First-principles data

## Zr8O8TeSe7 (R3)
r2SCANh results
computed band gap: 2.73 eV

## Ba3Ag4Bi4 (Immm)
r2SCAN results
crystallographic density D_x: 8.34 g/cm3
formation energy with respect to competing phases: 21 meV per atom
atomization energy per atom: 3.06 eV/atom
N(E_F): 0.16 per eV per atom

## Ti4InN (Cmcm)
r2SCAN results
bulk modulus B_0: 132 GPa

## Ba6Bi3O2 (I4/mmm)
r2SCAN+rVV10 results
crystallographic density D_x: 6.17 g/cm3
formation energy with respect to competing phases: 64 meV per atom
atomization energy per atom: 4.20 eV/atom
N(E_F): 0.54 per eV per atom